At the PBE0-D3(BJ)//ωB97X-D3(BJ) level, the gas-phase reaction MoO2Br2 + Si(OH)(CH3)(OSiH3)2 → MoO(OSi(CH3)(OSiH3)2)(OH)Br2 (second reactant: a molecular model of a silanol beside a methyl; surface modeled: a low-k organosilicate) (remark: not checked against measurements; the new group bends back onto the metal, which a surface may not allow) shows a reaction enthalpy at 298 K of -30.5 kJ/mol.

According to ωB97M(2)//PBE0-D3(BJ), the gas-phase reaction HfH4 + HF → HfH3F + H2 has a reaction enthalpy at 298 K of -248.8 kJ/mol.